Calculated properties

According to PBE, TiTaN2 (Pmm2, orthorhombic) has a density of 10.24 g/cm³ and a mean distance to the nearest neighbour of 2.188 Å. At the PBEsol level, TiHfBa2O6 (Fm-3m, cubic) (remark: doubtful: the cells may differ in a second way, such as a distortion that only some of them made, so their differences needn't come from the stated change) shows a density of 7.405 g/cm³ and a mean distance to the nearest neighbour of 2.167 Å. At the r²SCAN level, HgCaC2O6 (R-3, rhombohedral) shows a density of 4.845 g/cm³, a mean distance to the nearest neighbour of 1.507 Å, a lattice constant a of 5.060 Å, a lattice constant c of 16.73 Å and a mean distance from the Hg site to its 6 nearest neighbours of 2.395 Å. In experiments on GeO2 (rutile, P42/mnm), the density is 6.28 g/cm³ (298 K). At the PBE level, ideal beta-cristobalite GeO2 (Fd-3m) shows a density of 2.719 g/cm³, a mean distance to the nearest neighbour of 1.731 Å, a lattice constant a of 7.996 Å and a mean distance from the Ge site to its 4 nearest neighbours of 1.731 Å. At the PBE level, CuPtTa2 (P4/mmm, tetragonal) shows a density of 15.92 g/cm³, a mean distance to the nearest neighbour of 2.756 Å, a lattice constant a of 3.411 Å, a lattice constant c of 5.564 Å and a mean distance from the Ta site to its 14 nearest neighbours of 2.963 Å. According to PBE, PbZnZr4C2 (P-6m2, hexagonal) has a density of 7.668 g/cm³, a mean distance to the nearest neighbour of 2.502 Å, a lattice constant a of 3.359 Å, a lattice constant c of 14.66 Å and a mean distance from the Zr site to its 3 nearest neighbours of 2.303 Å. According to r²SCAN+D3(BJ), Ga2Ge4O11 (P-1, triclinic) has a density of 4.180 g/cm³, a mean distance to the nearest neighbour of 1.749 Å, a lattice constant a of 5.408 Å, a lattice constant b of 5.436 Å, a lattice constant c of 9.453 Å and a mean distance from the Ga site to its 5 nearest neighbours of 1.912 Å. According to PBE, PtWSi (Amm2, orthorhombic) has a density of 15.01 g/cm³, a mean distance to the nearest neighbour of 2.470 Å, a lattice constant a of 7.837 Å, a lattice constant b of 5.151 Å, a lattice constant c of 8.921 Å and a mean distance from the Pt site to its first shell of neighbours of 2.690 Å.